Simulation summary

Compound & Symmetry & System & Method & Remark & Result \\
\hline
Ta2NbN3 & P63/mmc & Ti substituting for Ta, 1 in 16 & PBEsol & - & density of states within about 0.4 eV of the Fermi level 0.290 states/eV per atom \\
Ge$_2$N$_2$S & Cmc2$_1$ & - & PBEsol & doubtful & hole mass (harmonic mean over directions) 0.961 m_e \\